Computed values

crystal; symmetry; system; theory; remark; result
the reaction CH3N(C)CH2* → CH2N(C)CH2* + H* on Ni-terminated δ-Ni2Si(100) (axes b < a < c); -; -; RPBE//rev-vdW-DF2; -; activation barrier from the adsorbed reactant 1.08 eV
a 5-layer stack of MoS2 in AbA BcB AbA CaC AcA stacking; -; sites lettered from the bottom, anions in capitals; rev-vdW-DF2; not checked against measurements; "lattice constant (fixed at the lone layer's) 3.163 Å; interlayer binding energy (per interface) 22.69 meV/Å²; electrostatic potential step (vacuum above minus below) 63.0 mV; out-of-plane 2D polarization (positive upward) 0.558 pC/m"
gas-phase ion-pair formation e⁻ + Ir(Me-amd)(cod) → Ir(cod)⁺ + Me-amd⁻ + e⁻; -; Me-amd: N,N'-dimethylacetamidinato, cod: 1,5-cyclooctadiene; ωB97M-V//ωB97X-D3(BJ); not checked against measurements; thermochemical threshold energy at 0 K 8.99 eV
NiAl(110) (clean surface); -; "Cl atom (bonded to Mo, and to Al of the surface; one of 2 alike) of intact adsorbed MoO2Cl2, surface coverage 1.08 nm⁻²"; RPBE ΔSCF on r2SCAN+rVV10 geometries; its lab check passed, but had no case like this; core-level Cl 2p3/2 binding energy (from the Fermi level, calibrated to one measured line) 198.53 eV
homogeneous gas-phase silylation step PtCl2(CO)2 + SiH4 → Pt(SiH3)Cl(CO)2 + HCl; -; -; ωB97M-V//ωB97X-D3(BJ); not checked against measurements; transition-state enthalpy at 298 K (relative to the separated reactants, singlet path, step 2 of 2) 89.2 kJ/mol
the bcc Mo(110) / D023 Al3Zr(114) junction; -; listed from the bottom up, matched at 16:2 surface cells, strained by up to 1.9%, each crystal's close-packed rows turned from the last one's by 15°; r2SCAN + Landauer transport; "this method missed its lab check on sharp joins of pure metals; an idealized interface"; "specific resistance 2.07 fΩ m²; mean electron reflection probability (incident from the lower Mo) 76.9 %; mean electron reflection probability (incident from the upper Al3Zr) 31.5 %; Landauer conductance per area 0.2617 ×10¹⁵ S/m²"
gallium zinc oxide (amorphous, 2 Ga per 1 Zn); -; "Ga atom (bonded to 5 O; 3.91 Å from the defect) at an O vacancy holding one H (charge +1; as H on metal; the missing O was bonded to 3 Ga; nearest metals Ga at 1.8 Å, Ga at 2.0 Å, Ga at 2.3 Å, Zn at 3.2 Å and Ga at 3.3 Å)"; LAK on r2SCAN geometries; "such values missed their lab check; a learned potential made the glass"; quadrupole coupling C_Q of ⁷¹Ga -18.1 MHz
monoclinic HfO2; P21/c; S on O's site, on the O site with 3 Hf neighbours at a mean 2.08 Å, net spin 1 μB at charge +3 and 0 μB at charge +2; HSE06; "it has rearranged away from the named sites; one charge is never the lowest (negative U); the host also self-traps holes; such barriers missed their lab check, and real ones can be far lower"; "classical capture barrier from the configuration-coordinate curves (hole capture at charge +2) 0.03 eV; Marcus capture barrier (hole capture at charge +2) 0.04 eV"
a bilayer of H-WSTe (S-W-Te from the bottom) on WSe2 midway between AbA BaB and AbA CbC stacking; -; sites lettered from the bottom, anions in capitals, strained to a common lattice; rev-vdW-DF2; not checked against measurements; electrostatic potential step (vacuum above minus below) 1335.6 mV
amorphous SiO2 with 4.1×10¹⁴ OH/cm²; -; "reaction [C6H4N3]* + Ru(EtCp)2 → EtCp* + [C6H4N3]Ru(EtCp) (Ru(EtCp)2 = bis(ethylcyclopentadienyl)ruthenium) at a full inhibitor layer of benzotriazole (bound by benzotriazole + OH* → C6H4N3* + H2O; 2.1 per nm²), less one molecule per cell,, 1.45 nm² surface unit cell"; ωB97M-V//r2SCAN+rVV10; "not checked against measurements; one patch of a glass that a learned potential made; the reference layer relaxed to a lower form; the slab has a lower form"; reaction energy (from the separated reactants to the adsorbed products) 1.79 eV
Al-Lu compound Al2Lu; Fd-3m; randomly located aluminum vacancy defects (V_Al), 5.9 defects per 100 lattice sites, i.e. 9% of the Al sublattice; r2SCAN on PBEsol geometries; -; "rough share of the projected density of states at the Fermi level (on Lu) 84 %; rough share of the projected density of states at the Fermi level (on Al) 16 %"
initially bare Ag(100), after adsorbing 6.0 Br per nm²; -; 1.33 nm² cell; r2SCAN+rVV10; from a provisional projection; "mean Br-Ag ICOHP (added Br bonded to 4 Ag) -0.76 eV; mean Br-Ag bond order ICOBI (added Br bonded to 4 Ag) 0.14"
3C-SiC:N (F-43m, [N] = 1.5×10²¹ cm⁻³, 3.12% of Si sites); -; periodic dopant array, charge state q = 0, cell fixed to the undoped r2SCAN lattice, local symmetry 3m, no SOC; HSE06 on r2SCAN geometries; not checked against measurements; "shift of the conduction band edge on doping (aligned at the host's cores) 0.132 eV; spectral weight kept by the conduction band edge 91 %; share of the conduction band edge on N 1.7 %; spin splitting of the conduction band edge (minority minus majority) -0.040 eV"
amorphous InGaZnO_x (In/Ga/Zn molar ratio 3/1/2); -; "In atom (bonded to 6 O; to 5 O without the defect; 2.81 Å from the defect) at interstitial H (charge +1; as a hydroxyl; nearest metals Zn at 2.5 Å, Ga at 2.5 Å, In at 2.6 Å, In at 2.8 Å and In at 2.9 Å)"; LAK on r2SCAN geometries; "such values missed their lab check, which had only other elements; a learned potential made the glass"; quadrupole coupling C_Q of ¹¹⁵In -109 MHz
bare Mo(110); -; "reaction GaMe3 → GaMe2* + Me* (GaMe3 = trimethylgallium) at a full inhibitor layer of aniline (bound by aniline → C6H6N* + ½ H2; 2.6 per nm²), less one molecule per cell,, 1.54 nm² cell"; optB88-vdW//r2SCAN+rVV10; "not checked against measurements; from a constrained structure, not a true saddle"; transition-state energy (relative to the separated reactants) -1.68 eV
atomic Si adlayer on Co(0001); -; 0.85 nm² surface supercell; rev-vdW-DF2; -; "work function (1.2 per nm²) 5.09 eV; mean Bader charge per adsorbate (1.2 per nm²) 0.35 e; work function (11.8 per nm²) 4.85 eV; mean Bader charge per adsorbate (11.8 per nm²) 0.12 e; work function (14.1 per nm²) 4.83 eV; mean Bader charge per adsorbate (14.1 per nm²) 0.11 e"
amorphous InGaZnO_x (In/Ga/Zn molar ratio 2/3/1); -; "O atom (bonded to 2 In and 1 Ga; 2.90 Å from the defect) at an O vacancy (charge +2; the missing O was bonded to 1 In, 1 Ga and 1 Zn; nearest metals In at 2.8 Å, Zn at 2.9 Å, Ga at 3.1 Å, In at 3.3 Å and Ga at 3.5 Å)"; HSE06 on r2SCAN geometries; "such values missed their lab check; a learned potential made the glass; includes a lasting rearrangement of the glass"; quadrupole coupling C_Q of ¹⁷O 5.35 MHz
gas-phase dissociation AlCl2(NHtBu) → AlCl2 + NHtBu; -; -; B2GP-PLYP-D3(BJ)//ωB97X-D3(BJ); not checked against measurements; bond dissociation energy at 0 K 4.30 eV
a-Al2O3 slab with 7.2 OH per nm² following Mo(C6H6)2 → Mo(C6H6)(ads) + C6H6(g); -; reaction Mo(C6H6)* + H2 → Mo(H2)* + C6H6 (with the co-reactant's H-H bond parted), 1.11 nm² slab cell, gas phase at 10 Pa; transition-state theory on optB88-vdW//r2SCAN+rVV10; "not checked against measurements; an upper limit; its electronic state is in doubt; one patch of a glass that a learned potential made; the adsorbed product is no minimum; the precursor's own reaction is doubtful; the slab has a lower form"; "Arrhenius activation energy of desorption of the gaseous product (250 °C) 0.69 eV; log10 of the rate constant of desorption of the gaseous product in s⁻¹ (250 °C) 8.7"
Cu; Fm-3m; cleavage fracture on (211) planes, cleaved between atomic layers spaced 0.73 Å apart; r2SCAN; -; "traction (at a rigid opening of 1.05 Å) 17.7 GPa; traction (at a rigid opening of 1.4 Å) 13.4 GPa; traction (at a rigid opening of 1.9 Å) 8.18 GPa; traction (at a rigid opening of 2.6 Å) 3.83 GPa; traction (at a rigid opening of 3.6 Å) 0.97 GPa"
Ni; -; substitutional vanadium; RPBE; this method missed its lab check; isotropic principal value of the elastic dipole (positive if it expands the crystal) 1.4 eV
TiN(100) surface, no adsorbates or surface termination groups; -; reaction SiMe3Cl → SiMe3* + Cl* (dissociative adsorption), surface cell area 1.16 nm²; transition-state theory on r2SCAN+rVV10; "this method missed its lab check on barriers; its electronic state is in doubt"; "log10 of the rate constant of crossing the barrier in s⁻¹ (from the adsorbed state, 100 °C) 1.6; log10 of the rate constant of crossing the barrier in s⁻¹ (from the adsorbed state, 200 °C) 4.0; log10 of the rate constant of crossing the barrier in s⁻¹ (from the adsorbed state, 300 °C) 5.6; log10 of the rate constant of crossing the barrier in s⁻¹ (from the adsorbed state, 400 °C) 6.7"
gaseous ReF6; -; name: rhenium hexafluoride; PBE0-D3(BJ)//ωB97X-D3(BJ); not checked against measurements; "vertical ionization energy 11.28 eV; adiabatic ionization energy 10.98 eV; vertical electron affinity 3.88 eV; adiabatic electron affinity 4.21 eV; anion vertical detachment energy 4.77 eV"
TiO2 anatase; -; (112) film coherently strained by -3% in plane, C2/c, crystal frame of undistorted anatase with a ≤ b; PBEsol; not checked against measurements; "lattice constant a 3.754 Å; lattice constant b 3.754 Å; lattice constant c 9.413 Å; volume per formula unit 33.06 Å³; largest deviation of a cell angle from 90° 2.9 degrees"
elementary step CH2CNC* → CH2C* + CN* on CoSi(100) with mixed Co/Si termination; -; -; rev-vdW-DF2; -; "N-C distance in the transition state (breaking bond) 2.36 Å; magnitude of the transition state's imaginary frequency (rigid slab) 170 cm-1; net Bader charge on the adsorbate in the transition state -1.33 e; zero-point correction to the forward barrier -0.08 eV"
formation of Si(OH)4 and HfF3Cl from HCl and Si(OH)3(OHfF3) in aqueous solution; -; 1 molar in pure water, molecules treated as undissociated, explicit solvent omitted; LC-ωPBE-D3(BJ)/SMD//B3LYP-D4; checked against only a few measurements; Gibbs energy of reaction at 25 °C -5.1 kJ/mol
gas-phase dissociation AlMe(vinyl) → AlMe + C2H3; -; -; CCSD(T)//ωB97X-D3(BJ); not checked against measurements; bond dissociation energy at 0 K 2.20 eV
L21 ScCu2Ga; -; r2SCAN-optimized geometry; LAK + Boltzmann transport with a constant mean free path; the same calculation in r2SCAN missed its lab check; ordinary weak-field Hall coefficient at 295 K (negative if electron-like) 2.72 ×10⁻¹⁰ m³/C
corundum-type Ga2O3; -; Pd_Ga, chemical potentials referenced to the elemental phases; r2SCAN with HSE06 band edges; not checked against measurements; "formation energy with Fermi level in mid gap 4.29 eV; most stable charge with Fermi level in mid gap 1 e"
lateral Mn diffusion within the coincidence-lattice interface of Cu(111) on N-terminated TiN(111); -; 4:3 surface unit cells, twist angle 30°, in-plane strain in TiN of -2.4% and -2.4%; RPBE; "the same calculation in r2SCAN missed its lab check; an idealized interface"; segregation energy from its most stable site in bulk Cu (negative if bound) -0.82 eV
electron-induced loss of a singly charged nitrogen cation from gas-phase N2O leaving neutral NO and 2 free electrons; -; parent molecule: nitrous oxide; r2SCAN-D4//ωB97X-D3(BJ); -; thermochemical threshold energy at 0 K 19.93 eV
Si (Fd-3m) with Tl on 1.56% of the Si sites (7.7×10²⁰ cm⁻³); -; periodic array of neutral dopants, at the undoped r2SCAN lattice, no spin-orbit coupling; LAK on r2SCAN geometries; not checked against measurements; number of free holes per dopant 1